DFT results

Calculations on the P_Al defect in Al3Sc [Pm-3m] with r²SCAN (remark: not checked against measurements) yield a formation energy relative to the most stable P site in the extreme Al-rich limit, where a native defect has zero formation energy of 0.00 eV, a formation energy relative to the most stable P site in the extreme Sc-rich limit, where a native defect has zero formation energy of 0.00 eV and a relative formation energy of P (most stable site = 0) at chemical potentials midway between the two limits of 0.00 eV.
Calculations on the gas-phase reaction e + IrOF4 → IrF4 + O⁺ + 2e with ωB97M-V//ωB97X-D3(BJ) (remark: not checked against measurements) yield a thermochemical threshold at 0 K of 16.22 eV.